crystal; system; functional; remark; result
amorphous SiO2 with 4.1 OH per nm²; "reaction O-[C3H9Si]* + Hf(MeCp)2Me(OMe) → O-Hf(MeCp)2(OMe)* + [C3H9Si]Me (Hf(MeCp)2Me(OMe) = methoxo(methyl)bis(methylcyclopentadienyl)hafnium) at a full inhibitor layer of (dimethylamino)trimethylsilane (bound by SiMe3(NMe2) + H* → SiC3H9* + C2H7N; 2.8 per nm²), less one molecule per cell,, 1.45 nm² cell, gas at 10 Pa"; transition-state theory on optB88-vdW//r2SCAN+rVV10; "not checked against measurements; an unconfirmed saddle; one patch of a glass that a learned potential made; the slab has a lower form; with estimated vibrations"; decadic logarithm of the rate coefficient in s⁻¹ for reaction out of the adsorbed state at 250 °C -12.1
amorphous Ta2O5 with 4.7 OH per nm²; "reaction MoCl5 → MoCl4* + Cl* at a full inhibitor layer of acetic acid (bound by AcOH + OH* → C2H3O2* + H2O; 3.9 per nm²), less one molecule per cell,, 1.27 nm² cell, gas at 10 Pa"; transition-state theory on HSE06-D3(BJ)//r2SCAN+rVV10; "not checked against measurements; one patch of a glass that a learned potential made; the slab has a lower form; with estimated vibrations"; decadic logarithm of the rate coefficient in s⁻¹ for reaction out of the adsorbed state at 400 °C 6.3